ZnAl2S4 in Fd-3m, no. 227
functional: r²SCAN, of the electrons alone
refractive index: 2.410
birefringence: 0.000

K2NbSbO6 in Fm-3m, no. 225
functional: PBEsol, of the electrons alone, at long wavelengths
refractive index: 2.216
birefringence: 0.000

anti-Ruddlesden-Popper Sr4P2O in I4/mmm
functional: r²SCAN, of the electrons alone
refractive index: 2.514
birefringence: 0.085

Na3SbSeS3 in R3m, no. 160
functional: PBEsol, of the electrons alone
refractive index: 2.315
birefringence: 0.099

Ca2MgAsN in Ima2
functional: r²SCAN, of the electrons alone, at long wavelengths
refractive index: 2.785
birefringence: 0.075

CaP2O6 in C2/c, no. 15
functional: r²SCAN, of the electrons alone, at long wavelengths
refractive index: 1.538
birefringence: 0.024
experiment: CaP2O6 (tetragonal): refractive index 1.588

ThGeWO7 in R3m, no. 160
functional: r²SCAN, of the electrons alone, at long wavelengths
refractive index: 1.589
birefringence: 0.022

K2LiNbO4 in Amm2, no. 38
functional: r²SCAN, of the electrons alone, at long wavelengths
refractive index: 1.878
birefringence: 0.115